Calculated properties

DFT (r2SCAN) gives orthorhombic La2PtCuZn4 (Amm2) a nearest-neighbour bond length d(Cu–Zn) of 2.58 angstrom, a nearest-neighbour bond length d(Pt–Zn) of 2.68 angstrom, a nearest-neighbour bond length d(La–Pt) of 2.82 angstrom and a nearest-neighbour bond length d(La–Cu) of 2.86 angstrom.
r2SCAN+rVV10 gives tetragonal Rb2NaOBr (P4/mmm) an electron effective mass m* of 0.38 m₀.
DFT (r2SCAN) predicts that trigonal NbVCAs (P-3m1) has an average net Bader charge per Nb atom of 1.48 e, an average net Bader charge per V atom of 1.35 e, an average net Bader charge per C atom of -1.81 e and an average net Bader charge per As atom of -1.02 e.
DFT (r2SCAN) predicts that Sr4Cu3In (Pmm2) has a formation energy per atom of -0.13 eV/atom.
DFT (r2SCAN) gives orthorhombic Ta2Ni5 (Ibam) a formation energy per atom of -0.25 eV/atom.
DFT (r2SCAN) predicts that cubic Ti2VAl (Fm-3m) has a DOS(E_F) of 0.54 per eV per atom.
DFT (r2SCAN) gives tetragonal Hf2Ni3Zn (P4mm) an interband imaginary permittivity ε″ at 0.5 eV of 32, an interband imaginary permittivity ε″ at 0.75 eV of 19, an interband imaginary permittivity ε″ at 1 eV of 11, an interband imaginary permittivity ε″ at 1.25 eV of 16, an interband imaginary permittivity ε″ at 1.5 eV of 16 and an interband imaginary permittivity ε″ at 2 eV of 17.
DFT (r2SCAN) predicts that monoclinic Rh2BiSb (P2_1/c) has a principal EFG component V_zz at the Bi site of 23.7 ×10²¹ V/m², an EFG asymmetry parameter η at the Bi site of 0.39, a magnitude of C_Q(Bi) of 242 MHz, a frequency of the uppermost Bi NQR line of 39.9 MHz, a principal EFG component V_zz at the Sb site of 8.64 ×10²¹ V/m² and an EFG asymmetry parameter η at the Sb site of 0.67.